{"formula": "HCl adsorbed on Si(100)-(2×1), with one F on each dimer atom", "case": "coverage 0.85 per nm², intact", "xc": "r²SCAN+rVV10", "surface deformation energy [eV]": 0.06, "adsorbate contribution to the deformation energy [eV]": 0.00, "interaction energy of the strained adsorbate and surface in the distortion/interaction analysis [eV]": -0.30, "non-local van der Waals contribution to the adsorption energy [eV]": -0.15, "change in zero-point vibrational energy on adsorption [eV]": 0.05, "highest harmonic vibrational frequency of the adsorbate [cm-1]": 2873}
{"formula": "TiF4 adsorbed on hydroxylated monoclinic ZrO2(-111), with 4.5 bridging OH per nm²", "case": "coverage 0.75 per nm², intact", "xc": "r²SCAN+rVV10", "remark": "a bond of the surface opens", "surface deformation energy [eV]": 1.33, "adsorbate contribution to the deformation energy [eV]": 2.05, "interaction energy of the strained adsorbate and surface in the distortion/interaction analysis [eV]": -6.50, "non-local van der Waals contribution to the adsorption energy [eV]": -0.34, "change in zero-point vibrational energy on adsorption [eV]": 0.04, "highest harmonic vibrational frequency of the adsorbate [cm-1]": 701}
{"formula": "Mo(NtBu)2(NMe2)2 adsorbed on bare TiN(100)", "case": "coverage 0.56 per nm², intact", "xc": "r²SCAN+rVV10", "surface deformation energy [eV]": 2.56, "adsorbate contribution to the deformation energy [eV]": 6.91, "interaction energy of the strained adsorbate and surface in the distortion/interaction analysis [eV]": -13.84, "non-local van der Waals contribution to the adsorption energy [eV]": -1.59}
{"formula": "H₂O on fluorinated wurtzite ZnO(10-10), surface F density 11.9 × 10¹⁴ cm⁻²", "case": "coverage 0.75 per nm², intact", "xc": "r²SCAN+rVV10", "remark": "the surface is metastable, as it has a lower form", "surface deformation energy [eV]": 0.51, "adsorbate contribution to the deformation energy [eV]": 0.06, "interaction energy of the strained adsorbate and surface in the distortion/interaction analysis [eV]": -1.45, "non-local van der Waals contribution to the adsorption energy [eV]": -0.12, "change in zero-point vibrational energy on adsorption [eV]": 0.11, "highest harmonic vibrational frequency of the adsorbate [cm-1]": 3809}